Calculated properties

niobium digermanide in Pnma, No. 62 / r²SCAN / K_0: 143 GPa
ZnNi5 in P-62m, No. 189 / MACE-MPA-0 (machine-learned potential) / K_0: 173 GPa
NaCdF3 in Pm-3m, No. 221 / PBEsol+D3(BJ) / K_0: 67 GPa
MgMnCoPt in P-42m / MACE-MPA-0 (machine-learned potential) / K_0: 144 GPa
Hf2TiV2Se10 in P-3m1 / LDA / K_0: 41 GPa
CdPb2SnTe3S in Pm, No. 6 / PET-MAD-S 1.6 (machine-learned potential) / K_0: 35 GPa
Ru2In3Pb in Pmna, No. 53 / GGA-PBEsol / K_0: 106 GPa
Ta3B2 in P4/mbm, No. 127 / GGA-PBEsol / K_0: 276 GPa
Ni4Sn3Sb in Cm, No. 8 / SevenNet-0 (machine-learned potential) / K_0: 113 GPa
LuZrFeGe2 in C2/m, No. 12 / MACE-MPA-0 (machine-learned potential) / K_0: 119 GPa
C3H5Br5NNb in Pna2_1, No. 33 / PET-MAD-S 1.6+D3(BJ) (machine-learned potential) / K_0: 8 GPa
MgIrAgIn in P-42m / MACE-MPA-0 (machine-learned potential) / K_0: 110 GPa
TiNbCo2Si4 in P-4m2, No. 115 / SevenNet-0 (machine-learned potential) / K_0: 183 GPa
Ba2PbGeO6 in P4/mmm, No. 123 / SevenNet-l3i5 (machine-learned potential) / K_0: 109 GPa
Mn2Zn5Ga in Pbam, No. 55 / r²SCAN / K_0: 102 GPa
FeCo9Ni2 in P3m1, No. 156 / PET-OMat-S (machine-learned potential) / K_0: 154 GPa
Ge2Sn4Se5Te in P3m1, No. 156 / PET-OMAD-S (machine-learned potential) / K_0: 41 GPa
Ni2GeSi in P21 / MACE-MPA-0 (machine-learned potential) / K_0: 157 GPa
Zr12Cu3Ni in I4/mmm, No. 139 / GGA-PBEsol / K_0: 114 GPa
Ba3NbO5 in Immm, No. 71 / MACE-MPA-0 (machine-learned potential) / K_0: 57 GPa
PtRh4 in I4/m, No. 87 / r²SCAN / K_0: 281 GPa
CdAu2Ga in P6_3/mmc, No. 194 / SevenNet-l3i5 (machine-learned potential) / K_0: 86 GPa
BaLiBiTe3 in P21/m / PET-MAD-S 1.6 (machine-learned potential) / K_0: 29 GPa
TaTi3SiC2 in Cmcm, No. 63 / GGA-PBEsol / K_0: 211 GPa
Cu7Pb in I4/mmm, No. 139 / MACE-MPA-0 (machine-learned potential) / K_0: 104 GPa
YZnIn in C2/m, No. 12 / PET-OMAD-S (machine-learned potential) / K_0: 69 GPa
SrScAgTe3 in C2/m, No. 12 / r²SCAN / K_0: 44 GPa
Sr3Hg2P4 in C2/m, No. 12 / PET-MAD-S 1.6 (machine-learned potential) / K_0: 50 GPa
Zn3SnHg2S6 in P1, No. 1 / MACE-MPA-0 (machine-learned potential) / K_0: 49 GPa
L12 niobium trialuminide / r²SCAN / K_0: 134 GPa
Li2CaMgI6 in R3, No. 146 / r²SCAN / K_0: 22 GPa
Ti4ReCo in Cmmm, No. 65 / HSE / K_0: 175 GPa